Computed values

When the (100) surface of KBH4 (P42/nmc) (4.6 Å film) is calculated with r²SCAN, the computed band-gap energy is 6.26 eV.